We ran r2SCAN on SnGe4C (Cm) (-1.5% uniaxial strain along [001], other dimensions held) and found that its mean nearest-neighbor separation is 2.198 angstrom, its shortest center-to-vertex distance in the C coordination polyhedron is 1.984 angstrom and its longest C–X distance (X = first-shell neighbor) is 2.202 angstrom.
When Lu2Mo2C3 (C2/m) (+1.5% biaxial strain in the (001) plane, other dimensions held) is calculated with r2SCAN, the mean nearest-neighbor separation is 2.154 angstrom, the shortest center-to-vertex distance in the Lu coordination polyhedron is 2.360 angstrom and the longest Lu–X distance (X = first-shell neighbor) is 2.569 angstrom.
When MoO3 (Cmcm, orthorhombic) (uniaxially strained by +2% along [100], zero transverse strain) is calculated with r²SCAN+rVV10, the mean nearest-neighbor separation is 1.801 angstrom, the shortest center-to-vertex distance in the O coordination polyhedron is 1.668 angstrom and the longest O–X distance (X = first-shell neighbor) is 1.938 angstrom.
We ran r2SCAN on Pd4In3 (R-3, rhombohedral) (uniaxially strained by +2.25% along [1-100], zero transverse strain) and found that its mean nearest-neighbor separation is 2.742 angstrom, its shortest center-to-vertex distance in the Pd coordination polyhedron is 2.724 angstrom and its longest Pd–X distance (X = first-shell neighbor) is 3.649 angstrom.
When KBrCl6 (C2/m, monoclinic) (applied [100]–[010] shear of +4.5%) is calculated with r2SCAN, the mean nearest-neighbor separation is 2.302 angstrom, the shortest center-to-vertex distance in the Cl coordination polyhedron is 2.015 angstrom and the longest Cl–X distance (X = first-shell neighbor) is 2.402 angstrom.
We ran PBEsol on TaFePt2 (I4/mmm, tetragonal) (uud spin arrangement) and found that its mean nearest-neighbor separation is 2.706 angstrom.
When Hg2Cd3S4Se (I-4m2, tetragonal) (in the unit cell of Hg2Mg3S4Se) is calculated with HSE06, the mean nearest-neighbor separation is 2.509 angstrom and the mean distance between the cadmium site and the 4 closest atoms is 2.526 angstrom.
We ran PBEsol on PdAg2CuSn2 (Immm, orthorhombic) (in the unit cell of NiAg2CuSn2) and found that its mean nearest-neighbor separation is 2.672 angstrom and its mean distance between the palladium site and the 12 closest atoms is 2.777 angstrom.